DFT results

crystal & symmetry & theory & remark & net magnetic moment μ [μB/atom] \\
\hline
AcTcO3 & R-3c & r²SCAN & - & 0.40 \\
hexagonal GdLuAu$_{2}$Si$_{2}$ & P$\bar{6}$m2 & r²SCAN & - & 0.00 \\
tetragonal GdYb$_{4}$O$_{5}$ & I4/m & r²SCAN & - & 0.00 \\
ReNiAl2 & I4/mmm & r²SCAN & - & 0.00 \\
cubic Cs$_{2}$KSmCl$_{6}$ & Fm$\bar{3}$m & r2SCAN+rVV10 & 4f moments left out & 0.00 \\
hexagonal LaPdTl & P$\bar{6}$2m & r²SCAN & - & 0.00 \\
Cu2MnSiS4 & Pmn21 & GGA-PBE & - & 0.00 \\
tetragonal Li$_{2}$MgZn$_{2}$ & P4$_{1}$2$_{1}$2 & r²SCAN & - & 0.00 \\
SrPd2Zn2 & I4/mmm & r2SCAN+rVV10 & - & 0.00 \\
MgAgAs-type hafnium nickel tin & - & GGA-PBE & - & 0.00 \\
tetragonal Ta$_{5}$Ga$_{3}$ & I4/mcm & r²SCAN & - & 0.00 \\
tetragonal MgCoMnF$_{6}$ & P4$_{2}$nm & r2SCAN+U & - & 0.00 \\
orthorhombic KMn$_{2}$Zn$_{2}$As$_{3}$ & Pmmm & r²SCAN & - & 0.00 \\
tetragonal Be$_{11}$C$_{4}$N$_{2}$ & I4/mmm & r²SCAN & - & 0.00 \\
monoclinic Li$_{2}$Al$_{2}$SeSCl$_{4}$ & P2/c & r2SCAN+rVV10 & - & 0.00 \\
tetragonal NiBe$_{5}$B & P4/mmm & r²SCAN & - & 0.00 \\